Calculated properties

At the LAK ΔSCF on r2SCAN geometries level, an Al atom (bonded to 4 O at 1.78 to 1.90 Å and 1 Mo at 3.14 Å; 2.2 Å from the defect's centre; 2.4 Å into the amorphous Al2O3 from the electrode's outer plane) at an O vacancy (1.2 Å outside the electrode's outer plane) in a stack of Mo(110)/a-Al2O3/Mo(110) (+6.2 O/nm²) (remark: atoms' shifts narrowly missed their lab check; one small model of the interface; the stack has a lower, rebuilt form; the oxide's binding energies are probably too high) shows an Al 2p XPS peak position in binding energy (EF = 0, calibrated to one measured peak) of 74.26 eV.